## NaGaP2Se6 [P-31c]
r²SCAN+rVV10 results
ab-plane hole mass: 2.5 m_0
c-axis hole effective mass: 11 m_0

## Tl9SmTe6 [I4/m]
r²SCAN+rVV10 results
ab-plane hole mass: 0.38 m_0
c-axis hole effective mass: 0.31 m_0

## C6H10S [C2/c]
r²SCAN+rVV10 results
effective mass of holes in a direction inclined at 16° to [101]: 4.8 m_0
mh* (∥ b): 11 m_0
effective mass of holes in a direction inclined at 19° to [10−1]: 29 m_0

## Ca2RhVO6 [P21/c]
r²SCAN results
effective hole mass along a direction tilted 14° from the c axis: 3.2 m_0
mh* (∥ b): 3.9 m_0
hole effective mass at 14 degrees from the direction perpendicular to the bc plane: 4.0 m_0

## C32H22O2 [P-1]
r²SCAN+rVV10 results
hole effective mass at 2 degrees from the direction perpendicular to the bc plane: 5.2 m_0
hole effective mass at 24° from the b axis: 14 m_0

## Sr2BiAlO6 [P21/c]
r²SCAN results
mh* (∥ b): 1.6 m_0
mh* along a: 1.8 m_0
hole effective mass perpendicular to the ab plane: 2.2 m_0

## TlAgBe2F6 [C2/c]
r²SCAN results
c-axis hole effective mass: 6.3 m_0

## C6H6IN [P32]
r²SCAN+rVV10 results
c-axis hole effective mass: 1.4 m_0